First-principles data

## Sc3ZrC2Sb2 (space group P3m1)
DFT-r2SCAN results
free-carrier plasma frequency: 4.35 eV
root-mean-square Fermi velocity: 4.93 ×10⁵ m/s
figure of merit ρ0λ: 15.2 ×10⁻¹⁶ Ω m²
plasma frequency along the direction where it is lowest: 2.23 eV
maximum plasma frequency: 5.09 eV
ρ × λ (best axis): 11.9 ×10⁻¹⁶ Ω m²

## NaPb2IO6 (space group Fm-3m)
DFT-r2SCAN results
mean Na Bader volume: 6.8 Å^3
mean Pb Bader volume: 20.9 Å^3
mean I Bader volume: 8.0 Å^3
mean O Bader volume: 13.3 Å^3

## Sr3GaRhO6 (space group R-3c)
DFT-r2SCAN results
modulus of the oxygen nuclear quadrupole coupling e²Qq/h: 3.97 MHz
maximum oxygen nuclear quadrupole resonance (NQR) frequency: 1.09 MHz

## Zr3Co2CuAl3 (space group P-62m)
DFT-r2SCAN results
calculated band-gap energy: 0.00 eV

## CsRbPdI4 (space group Pmmm)
r2SCAN+rVV10 results
per-atom electron population of the occupied Cs(5p) states: 6.0
centroid of the occupied Cs 5p PDOS (E_VBM = 0): -7.44 eV
per-atom electron population of the occupied Rb(4p) states: 6.0
centroid of the occupied Rb 4p PDOS (E_VBM = 0): -10.08 eV
per-atom electron population of the occupied Pd(4d) states: 9.2
centroid of the occupied Pd 4d PDOS (E_VBM = 0): -1.66 eV

## antiperovskite Mn3SnN (space group Pm-3m)
DFT-r2SCAN results
free-carrier plasma frequency: 2.74 eV
root-mean-square Fermi velocity: 3.65 ×10⁵ m/s
figure of merit ρ0λ: 26.0 ×10⁻¹⁶ Ω m²

## CsFeI3 (space group C2/c)
r2SCAN+U+rVV10 results
electron DOS effective mass: 4.6 mₑ
electron effective density of states (Nc) at 300 K: 2.5e+20 per cm³
gap to the next-higher conduction band in the same spin channel: 0.00 eV
effective mass (holes): 1.8 mₑ
density of states effective mass of holes: 2.8 mₑ
effective valence band density of states (300 K): 1.2e+20 per cm³

## Ba2MnIr3O12 (space group R-3m)
DFT-r2SCAN results
Mn local moment: -2.39 Bohr magnetons
Ir local moment: 0.60 Bohr magnetons

## Ca5In4Sb5 (space group P4nc)
r2SCAN+rVV10 results
heat of formation: -0.76 eV atom⁻¹

## Ti4MoC4N (space group R-3m)
DFT-r2SCAN results
elastic constant C11: 563 GPa
elastic constant C12: 143 GPa
elastic constant C13: 160 GPa
elastic constant C33: 546 GPa
elastic constant C44: 214 GPa
elastic constant C14: 15.6 GPa

## KEuBr3 (space group R-3)
r2SCAN+rVV10 results
minimum Eu–Br interatomic distance: 2.99 Å
minimum K–Br interatomic distance: 3.20 Å

## Mg2IrIn (space group P4/mmm)
DFT-r2SCAN results
volume-normalised absorption cross-section of a small spherical particle in water over 400–700 nm: 17 μm²/μm³
volume-normalised absorption cross-section of a small spherical particle in water over 700–1350 nm: 3.8 μm²/μm³